Computed values

protactinium dicarbide (PaC2) [I4/mmm, no. 139], (101) face, top layer Pa, then C by r2SCAN → electron work function 3.31 eV
PdAu4In2 [Cmmm], (110) surface, ending in half a plane of Au over AuIn by r2SCAN → electron work function 4.51 eV
V12O29(601) surface [C2/m, no. 12], top layer O (out of VO), then half a plane of O, VO, 3 O (out of 7 O), V, half a plane of O, V (out of VO), V, O, VO, O, 2 O (out of VO3), 2 O, VO3 and VO by r2SCAN → electron work function 6.49 eV
A15 triniobium aluminide(111) surface [Pm-3n, no. 223], top layer Al, then 3 Nb by r2SCAN → electron work function 3.98 eV
V2O(PO4) [I41/amd], (101) surface, ending in half a plane of V over O by r2SCAN → electron work function 3.34 eV
SnPtNd(11-21) surface [P-62m, no. 189], top layer PtSn, then Nd by r2SCAN → electron work function 4.07 eV
Ta2S [Pbcm], (001) surface, ending in Ta over S by r2SCAN → electron work function 4.29 eV
Ag3P11(20-1) surface [Cm, no. 8], top layer Ag, then P by r2SCAN → electron work function 5.16 eV
La2Rh2CuGe3 [Amm2], (001) surface, ending in half a plane of La over Ge and Cu by r2SCAN → electron work function 2.26 eV
LaNiRuSi2 [I-4m2], (001) surface, ending in La over Si by r2SCAN → electron work function 2.42 eV
Ba4GaO [P21/m], (001) surface, ending in BaO over Ba by r2SCAN → electron work function 1.99 eV
Be5Pd(110) surface [F-43m, no. 216], top layer 2 Be, then PdBe3 by r2SCAN → electron work function 3.95 eV